First-principles data

PBE gives HfZr2O6 (C2) (-1% uniaxial strain along [001]) a lattice parameter along the a axis of 10.80 Å, a lattice constant b of 6.237 Å, a lattice parameter c of 6.753 Å, a density of 3.337 g/cm3, a mean nearest-neighbor separation of 1.960 Å and a d_min(O–first shell) of 1.959 Å.